Calculated properties

Task: estimate the LDA result for a 4-layer stack of BN in Ab Ca Ac Cb stacking (site letters run upward through the stack, cations lowercase and anions uppercase) (remark: not checked against measurements).
Answer: valence-band maximum (VBM) vs. vacuum above the slab -5.999 eV and conduction band edge Ec relative to the vacuum level on the upper side -1.819 eV

Q: What does ωB97M(2)//PBE0-D3(BJ) give for the gas-phase reaction GeH3(nPr) → GeH4 + propene (remark: not checked against measurements)?
A: The ΔH_298K for the reaction is 101.4 kJ mol⁻¹.

Q: What does transition-state theory on RPBE with r2SCAN+rVV10's prefactor give for an isolated tungsten adatom on the (100) surface of copper subjected to 1.5% tensile biaxial strain (remark: not checked against measurements; functionals disagree on its spin)?
A: The rate constant k_hop(25 °C) per path, easiest direction is 4.8 s⁻¹, the rate constant k_hop(100 °C) per path, easiest direction is 1100 s⁻¹, the rate constant k_hop(250 °C) per path, easiest direction is 520000 s⁻¹ and the rate constant k_hop(400 °C) per path, easiest direction is 1.6e+07 s⁻¹.

Task: estimate the r2SCAN+rVV10 result for a top Al atom (originally bonded to 3 O) carrying 1 acnac (the surface has 1 H on its O atoms; acnac = 4-iminopent-2-en-2-olate) on clean a-Al2O3 (surface area of 1.11 nm² per cell) (remark: one patch of a glass that a learned potential made).
Answer: Al Bader charge 2.59 e, combined Bader charge of the ligands -0.85 e, outward movement of the Al atom 0.40 Å, shortest aluminum–surface bond length 1.77 Å and residual coordination number of the Al atom to the surface 3

Q: What does HSE06 on r2SCAN geometries give for an H atom (neighbours Zn at 1.65 Å (which has 3 O), Ga at 1.70 Å (4 O); nearest O at 2.43 and 2.44 Å) at an O vacancy holding one H (charge 0; as H on metal; the missing O was bonded to 1 In, 1 Ga and 1 Zn; nearest metals Zn at 1.4 Å, Ga at 2.0 Å, In at 3.0 Å, In at 3.2 Å and Ga at 3.3 Å) in amorphous InGaZnO4 (cooled at 270 K/ps) (remark: a learned potential made the glass; it may ionize in a larger cell; this form is never the stable one in HSE06)?
A: The s-channel spin population in the atom's projector augmented-wave sphere is 0.003 electrons.

Task: estimate the r²SCAN result for a single interstitial Be atom in a-SiO2 (cell average, taking the minimum-energy configuration from each cell) (remark: not checked against measurements; a learned potential made the glass).
Answer: (+2/0) charge transition level above the VBM 2.77 eV

Task: estimate the RPBE on rescaled r2SCAN geometries result for a free-standing 3.06 nm thick (110) film of Au (Fm-3m) (21 atomic layers, 300 K, current along [001]) (remark: not checked against measurements).
Answer: conductance per unit width in the ballistic limit (Fermi energy shifted by -0.2 eV) 27.7 G₀/nm, conductance per unit width in the ballistic limit (Fermi energy shifted by -0.1 eV) 28.3 G₀/nm, conductance per unit width in the ballistic limit (Fermi energy shifted by +0.1 eV) 29.0 G₀/nm and conductance per unit width in the ballistic limit (Fermi energy shifted by +0.2 eV) 28.8 G₀/nm

Q: What does optB88-vdW//rev-vdW-DF2 give for Ru(cyclo-CCHCHCHCH)(C2H5)(CO)2 adsorbed on the Ru(0001) surface (remark: the same calculation in rev-vdW-DF2 missed its lab check; a ligand is bound by another atom than usual)?
A: The formation energy (reference phases: Ru(s), CH4(g), H2O(g), H2(g)) is 7.41 eV.